AlN (wurtzite), Ca content 16.7% and Ti content 16.7% of cation sites, (0001) film, 0% biaxial strain, one Al₃₂Ca₈Ti₈N₄₈ SQS, single-domain by PBEsol (remark: the same calculation in r2SCAN+rVV10 missed its lab check) → d33,eff of a clamped film along the film normal 7.28 pm/V
polar Pca2₁ ZrO₂ containing Lu on 6.25% of cation sites together with compensating O-site vacancies on 1.56% of O sites, one Zr₃₀Lu₂O₆₃ quasi-random supercell as a single-domain (111) film, equibiaxial strain of -2%, Voigt axes set with 1 on the long axis and 3 on the polarization vector counted from the fluorite structure by LDA (remark: not checked against measurements) → d33,eff of a clamped film along the film normal -3.01 pm/V